We ran DFT-r2SCAN on the (111) surface of fluorite-type titanium(II) hydride (slab thickness = 23.0 Å) and found that its vacuum work function is 4.07 eV.
We ran DFT-PBE on the (110) surface of tetragonal ordered Zr0.5Ti0.5N in P4/mmm (slab thickness = 6.6 Å) and found that its vacuum work function is 2.40 eV.
When the (001) surface of orthorhombic LaNiSi2 in Cmcm (slab thickness = 4.1 Å) is calculated with DFT-PBEsol, the vacuum work function is 3.71 eV.
We ran DFT-PBEsol on the (100) surface of monoclinic Hf5ZrN6 in C2/m (slab thickness = 14.5 Å) and found that its vacuum work function is 3.15 eV.
We ran DFT (LDA) on the (100) surface of monoclinic ordered NiGe0.5Si0.5 in P2_1 (slab thickness = 13.6 Å) and found that its vacuum work function is 4.82 eV.
When a sheet of MoReS4 in Cm (1 layer) is calculated with vdW-DF-cx, the vacuum work function is 4.66 eV.
When the (001) surface of FeTi2S4 in C2/m (10.1 Å film) is calculated with DFT-r2SCAN, the vacuum work function is 5.10 eV.
When the (100) surface of monoclinic Nb2Mo3 in C2/m (slab thickness = 19.4 Å) is calculated with DFT-PBEsol, the vacuum work function is 4.11 eV.